We ran harmonic transition-state theory on rev-vdW-DF2 on the ALD surface step HCOOH* + Cl* → HCOO* + HCl* on Ru(0001) with 5.9 nm⁻² of preadsorbed Cl (in-plane cell area 1.02 nm²) (remark: this method missed its lab check on clean surfaces' barriers; the saddle is mainly another motion than the bond's breaking) and found that its log10 of the forward rate coefficient in s⁻¹ per surface site at 200 °C, for unit coverages of the reactants is 3.4, its log10 of the forward rate coefficient in s⁻¹ per surface site at 300 °C, for unit coverages of the reactants is 4.9, its log10 of the forward rate coefficient in s⁻¹ per surface site at 400 °C, for unit coverages of the reactants is 6.0 and its log10 of the reverse rate coefficient in s⁻¹ per surface site at 300 °C, for unit coverages of the reacting species is 7.2.